hydroxylated α-cristobalite SiO2(101) (single silanols, 4.9 OH/nm²), reaction O-H* + Al(OiPr)3 → O-Al(OiPr)2* + iPrOH (first ligand exchange), 1.63 nm² cell | transition-state theory on r2SCAN+rVV10 (remark: this method missed its lab check on barriers; the products lie above the transition state) | log10 of the rate constant (s⁻¹) for reaction from the adsorbed state at 100 °C 11.8 | log10 of the rate constant (s⁻¹) for reaction from the adsorbed state at 200 °C 12.0 | log10 of the rate constant (s⁻¹) for reaction from the adsorbed state at 300 °C 12.0 | log10 of the rate constant (s⁻¹) for reaction from the adsorbed state at 400 °C 12.1